Calculated properties

When Gd-doped monoclinic HfO2 (P21/c) with Gd on 6.25% of cation sites and charge-compensating vacancies on 1.56% of O sites (clamped to the polar phase's (111) plane at -1% biaxial strain, in its own lowest orientation, one quasi-random Hf30Gd2O63 cell) is calculated with r²SCAN+rVV10 (remark: not checked against measurements; the monoclinic phase is strongly distorted), the shortest lattice parameter of the pseudocubic cell is 5.074 Å, the b_pc (a_pc ≤ b_pc ≤ c_pc) is 5.157 Å and the long-axis lattice parameter of the pseudocubic cell is 5.339 Å.

We ran rev-vdW-DF2 on O in place of one W atom 4.4 Å below the W(110) surface (O relaxes off the site) (remark: this method missed its lab check on pure metals) and found that its substitution energy ΔE_sub (O reservoir: H2O gas minus H2, W reservoir: solid W) is 3.07 eV.

When an O atom (bonded to 3 In and 1 Ga at 1.95 to 2.18 Å) in amorphous In-Ga-Zn oxide (In:Ga:Zn = 3:1:1) (defect-free, quenched sample 3) is calculated with r²SCAN with semicore states (remark: such values missed their lab check; a learned potential made the glass), the C_Q(¹⁷O) is 2.33 MHz.

When dissociation of adsorbed CH2NH into CH2N* and H* on Si-terminated NbSi2(10-12) is calculated with harmonic transition-state theory on r²SCAN+rVV10//rev-vdW-DF2 (remark: the same calculation in rev-vdW-DF2 missed its lab check on barriers; the surface itself rearranges), the 200 °C forward rate constant, log10(k/s⁻¹) is 4.5, the 300 °C forward rate constant, log10(k/s⁻¹) is 6.0, the 400 °C forward rate constant, log10(k/s⁻¹) is 7.1, the common logarithm of the rate constant of the back reaction in s⁻¹ per site, at 300 °C and unit coverages is 1.3 and the common logarithm of the reaction probability per molecule striking the surface from the gas at 300 °C is 0.0.

When the (833) surface of Mo (Im-3m) (unreconstructed, vicinal to (211)) is calculated with r²SCAN+rVV10 on rescaled PBEsol geometries (remark: not checked against measurements), the work function is 4.05 eV. Measurements on Mo (Im-3m) find a work function of 4.55 eV (zero-temperature intercept of linear fit in T).

We ran r²SCAN-D4//ωB97X-D3(BJ) on gaseous SnH3(NH2) (name: amidotrihydridotin) (remark: not checked against measurements) and found that its first vertical ionization energy is 9.30 eV and its adiabatic ionization energy (AIE) is 8.59 eV.

When Al-doped, O-deficient Pca2_1 Hf0.5Zr0.5O2 with Al on 6.25% of cation sites and O vacancies on 1.56% (charge-compensating) plus 1.56% (uncompensated) of the O sites (stress-free, one quasi-random Hf15Zr15Al2O62 cell, lowest unconstrained path found for polarization reversal in 32 formula units) is calculated with DFT (LDA) (remark: not checked against measurements; the saddle is unconfirmed; a path that begins at a vacancy wasn't tried), the polarization switching barrier is 59.3 meV per formula unit.

When a bilayer of α-In2Se3-type In2S3 (fourfold side down) on α-In2Se3-type In2S3 (fourfold side up) in AcBbA CbBaC stacking (sites lettered from the bottom, anions in capitals) is calculated with rev-vdW-DF2 with spin-orbit coupling (remark: not checked against measurements; a layer's own planes slip at some shifts, so it may keep its form only by symmetry), the valence-band maximum (VBM) aligned to the vacuum above the slab (at a fraction 0.29 of the Γ→M line) is -7.182 eV, the fraction of the VBM probability density in layer 1 from the bottom is 50 %, the fraction of the VBM probability density in layer 2 from the bottom is 50 %, the zone-center conduction-band minimum (CBM) measured from the upper-surface vacuum level is -6.298 eV, the share of the CBM partial charge density in layer 1 from the bottom is 50 % and the share of the CBM partial charge density in layer 2 from the bottom is 50 %.

When the gas-phase reaction ZnCl(NHiPr) → ZnHCl + HN=CMe2 is calculated with PBE0-D3(BJ) (remark: not checked against measurements), the one-step enthalpy of the transition state relative to the reactants at 298 K is 158.8 kJ/mol and the entropy change from reactants to transition state at 298 K and 1 bar, one step is -9 J/(mol K).

We ran collision theory for hard spheres 5 Å across on the gas-phase reaction Al(CH3CH(CH3)O)(CH3)2 + Si(OH)2(OSiH3)2 → Al(OSi(OH)(OSiH3)2)(CH3)2 + CH3CH(CH3)OH (second reactant: a molecular model of a geminal silanol; surface modeled: silica) (remark: not checked against measurements; no saddle was found, and the real rate may be far lower; the pair has a much lower bound form, so the molecule may stay on the site instead) and found that its common logarithm of an upper bound on the second-order rate coefficient in cm³ molecule⁻¹ s⁻¹ at 100 °C in the infinite-pressure limit is -9.6, its common logarithm of an upper bound on the second-order rate coefficient in cm³ molecule⁻¹ s⁻¹ at 200 °C in the infinite-pressure limit is -9.5, its common logarithm of an upper bound on the second-order rate coefficient in cm³ molecule⁻¹ s⁻¹ at 300 °C in the infinite-pressure limit is -9.5 and its common logarithm of an upper bound on the second-order rate coefficient in cm³ molecule⁻¹ s⁻¹ at 400 °C in the infinite-pressure limit is -9.5.

When Se-site B (B_Se) in monoclinic As2Se3 (C2/m, #12) (on the 4i site with 3 As neighbours at a mean 2.59 Å) is calculated with r²SCAN+rVV10 (remark: this charge state isn't settled), the minimum B–Se interatomic distance in charge state +1 is 1.91 Å, the off-centre displacement of the B atom at charge +1 is 0.52 Å, the minimum B–Se interatomic distance in charge state -2 is 1.96 Å and the off-centre displacement of the B atom at charge -2 is 0.47 Å.

When a 6-atom Ta cluster on bare θ-TaN(0001), ending in Ta (lowest form found, unreacted with the surface) is calculated with DFT-PBEsol (remark: the same calculation in r2SCAN+rVV10 missed its lab check; a larger cell may hold a lower, longer shape), the E_b = [n E_adatom/slab − E_cluster/slab − (n − 1) E_slab]/n is 0.95 eV, the reaction energy for cluster(N) → cluster(N−1) + isolated adatom, all adsorbed is 1.24 eV, the E_f/atom, referenced to the bulk metal is 0.63 eV, the E_bind per atom, free-atom reference (positive = stable) is 8.30 eV, the energy to split into supported clusters of 4 and 2 atoms is 1.24 eV and the energy to split into supported clusters of 3 and 3 atoms is 1.28 eV.

We ran r²SCAN on r²SCAN+rVV10 geometries on the reaction Zr-O + H2O → Zr-OH + H-O of one molecule with one Zr-O bond in a-Zr2Al2O7 (at one 2.18 Å bond picked for a low transition state, with the attacked Zr bonded to 6 O, and the leaving O to 3 Zr at angles of 104° and 133° to the bond) (remark: not checked against measurements; a learned potential made the glass; other bonds change too; the search is unsure in glasses with a metal) and found that its ΔE(free molecule + empty glass → pre-reaction complex) is 0.20 eV.

When a surface Al atom (bonded to 3 N, and to Cl of the adsorbate; 2.0 Å below the adsorbate-free surface's top heavy atom) beside reacted SiCl4 (split into Cl3H2NSi (with NH2 from the slab, with no bond to the surface) and Cl (on Al)) on AlN(0001) slab with a mixed top termination of 75% Al–NH2 and 25% Al–NH3 (coverage 1.00 per nm²) is calculated with r²SCAN ΔSCF on r²SCAN+rVV10 geometries (remark: its lab check passed, but had no case like this; the slab has an unscreened polarization field; the slab's own field lowers the top's lines by roughly 0.55 eV against the substrate's; its calibration, in a metal, may not carry over; other products may be lower), the Al 2p3/2 core-level binding energy (CLBE, from the surface's pre-adsorption vacuum level, aligned to one measured peak) is 77.55 eV.

When the gas-phase ion-pair formation e⁻ + AlMe2(OH) → AlMe2⁺ + OH⁻ + e⁻ is calculated with r²SCAN-D4//ωB97X-D3(BJ) (remark: not checked against measurements), the thermodynamic energy threshold E_thr at 0 K is 10.06 eV.

We ran RPBE ΔSCF on r²SCAN+rVV10 geometries on an N atom (bonded to 2 H and C, and to Ti of the surface) of intact adsorbed aniline on bare (001) surface of C54-TiSi2 (coverage 0.64 per nm²) (remark: not checked against measurements; the thin slab distorts; the surface is metastable, as it has a lower form; a bond of the surface opens) and found that its core-level N 1s binding-energy shift (relative to N bonded to 2 H and C in gaseous aniline, after adding the adsorbate-free surface's work function) is -0.69 eV.

We ran ωB97M-V//ωB97X-D3(BJ) on the gas-phase dissociation ZrF2(NMe2)⁺ → ZrF(NMe2)⁺ + F (remark: not checked against measurements) and found that its dissociation energy at 0 K is 6.40 eV.

When the gas-phase dissociative ionization e⁻ + CH2=CMeCOOMe → CH3OCO + CH3CCH2⁺ + 2 e⁻ (parent molecule: methyl methacrylate) is calculated with ωB97M-V//ωB97X-D3(BJ), the thermodynamic energy threshold E_thr at 0 K is 11.72 eV.

When the reaction O-Hf(NEt2)3* → O-HfH(NEt2)2* + EtN=CHMe (β-hydride elimination; following O-H* + Hf(NEt2)4 → O-Hf(NEt2)3* + HNEt2; the grafted Hf is bonded to one O and one OH of the surface) on hydroxylated (101) surface of α-cristobalite SiO2, 4.9 OH nm⁻², all single silanols (1.63 nm² cell) is calculated with HSE06-D3(BJ)//r²SCAN+rVV10 (remark: not checked against measurements; other bonds change too), the reverse barrier from the adsorbed products is 0.22 eV.

We ran B3LYP-D4/C-PCM on the eighth intermediate in the aqueous cleavage of the Si-N bond of Si(NH2)3-NHSi(OH)3 (a cluster model of silicon nitride) by water (helped by H3PO4) (3 further explicit waters, etchant at 1 mol/L, associative path; at this point: adduct) and found that its Si-N bond distance (bond to the leaving group) is 1.851 Å, its d(Si–O) of the new bond is 1.638 Å and its ∠(new ligand–central atom–leaving group) is 113 degrees.

We ran DFT (LDA) on polar orthorhombic (Pca21) HfO2 with Ce on 6.25% of the cation sites ((111) film at -3% biaxial strain, one quasi-random Hf30Ce2O64 cell, uniform polarization reversal with the polar and spacer layers swapping roles) (remark: not checked against measurements) and found that its polarization switching barrier is 30.4 meV per formula unit, its relative energy of the reversed state (initial state = 0, dopants not redistributed) is 0.0 meV per formula unit and its spontaneous polarization P_s (half the switched charge along c) is 57.8 μC/cm².

We ran LAK on r²SCAN geometries on an In atom (bonded to 5 O; 2.78 Å from the defect) at interstitial H (charge -1; as a hydroxyl; nearest metals Ga at 2.4 Å, In at 2.8 Å, In at 2.8 Å, Ga at 2.9 Å and Zn at 2.9 Å) in low-density amorphous structure of InGaZnO4 at 5.53 grams per cubic centimetre (remark: such values missed their lab check, which had only other elements; a learned potential made the glass; it may ionize in a larger cell; metals trap two of the electrons, and in HSE06 such forms are almost never as stable as charge +1; includes a lasting rearrangement of the glass) and found that its ¹¹⁵In NMR quadrupolar coupling parameter C_Q is -265 MHz.

We ran RPBE ΔSCF on r²SCAN+rVV10 geometries on a C atom (bonded to H, O and 2 C) of gaseous isopropoxodimethylaluminium (AlMe2(OiPr)) (isolated molecule) (remark: its lab check passed, but lacked some of these elements) and found that its C 1s core ionization energy (vacuum-level reference, calibrated using one measured peak) is 291.79 eV and its carbon 1s core-electron binding energy shift (ΔCEBE) from C bonded to 4 H in gaseous CH4 is 0.95 eV.

When the gas-phase dissociation Si(SiH3)Cl3⁺ → SiCl3⁺ + SiH3 is calculated with ωB97M-V//ωB97X-D3(BJ) (remark: not checked against measurements), the dissociation energy at 0 K is 1.37 eV.